Q: What does ωB97M-V/SMD//B3LYP-D4 with no outer waters give for the aqueous [AsO(PO4)(OH)]³⁻ ion (trigonal pyramidal, singlet, ligand bound by 1 phosphoryl O; ligand, in any protonation state: phosphate)?
A: The orbital energy of the HOMO is -8.427 eV, the E_LUMO (possibly a diffuse state) is 1.344 eV, the continuum solvation free energy ΔG_solv is -1834.4 kJ mol⁻¹ and the dipole moment relative to the centre of mass is 10.56 D.

Task: estimate the ωB97M-V/SMD//B3LYP-D4 with no outer waters result for [Co(C5H7O2)(OH)(H2O)3]+ in aqueous media (octahedral, singlet, ligand bound by 2 carbonyl O; ligand, in any protonation state: acetylacetonate).
Answer: orbital energy of the HOMO -9.243 eV, E_LUMO (possibly a diffuse state) 0.000 eV, continuum solvation free energy ΔG_solv -286.9 kJ mol⁻¹ and dipole moment relative to the centre of mass 5.79 D

Task: estimate the ωB97M-V/SMD//B3LYP-D4 with no outer waters result for the uncharged aqueous species [ZnBr2(H2O)2] (tetrahedral, singlet).
Answer: orbital energy of the HOMO -9.629 eV, E_LUMO (possibly a diffuse state) 0.658 eV, continuum solvation free energy ΔG_solv -141.7 kJ mol⁻¹ and electric dipole moment 13.80 D

Q: What does ωB97M-V/SMD//B3LYP-D4 with no outer waters give for the uncharged aqueous species [Hg(C5H7O2)(OH)] (linear, singlet, ligand bound by 1 C; ligand, in any protonation state: acetylacetonate)?
A: The orbital energy of the HOMO is -9.507 eV, the E_LUMO (possibly a diffuse state) is 0.209 eV, the continuum solvation free energy ΔG_solv is -107.6 kJ mol⁻¹ and the electric dipole moment is 7.24 D.

Q: What does ωB97M-V/SMD//B3LYP-D4 with no outer waters give for the dication [Cr(C6H5O2)(H2O)4]²⁺ in water (octahedral, quartet, ligand bound by 1 phenolic O and 1 phenolic OH, protonated at coordinated phenolic O; ligand, in any protonation state: catecholate)?
A: The orbital energy of the HOMO is -8.424 eV, the E_LUMO (possibly a diffuse state) is -0.147 eV, the continuum solvation free energy ΔG_solv is -916.4 kJ mol⁻¹ and the dipole moment relative to the centre of mass is 16.80 D.

Q: What does ωB97M-V/SMD//B3LYP-D4 with no outer waters give for aqueous [CeF3(OH)(H2O)2]⁻ (roughly octahedral, doublet)?
A: The orbital energy of the HOMO is -7.793 eV, the E_LUMO (possibly a diffuse state) is 0.491 eV, the continuum solvation free energy ΔG_solv is -307.6 kJ mol⁻¹ and the dipole moment relative to the centre of mass is 7.42 D.

Q: What does ωB97M-V/SMD//B3LYP-D4 with no outer waters give for the [Ge(H3SiO4)2(OH)3]⁻ anion in water (trigonal bipyramidal, singlet, ligand bound by 2 O, protonated at O ×6; ligand, in any protonation state: silicate)?
A: The orbital energy of the HOMO is -10.774 eV, the E_LUMO (possibly a diffuse state) is 0.509 eV, the continuum solvation free energy ΔG_solv is -302.7 kJ mol⁻¹ and the dipole moment relative to the centre of mass is 1.71 D.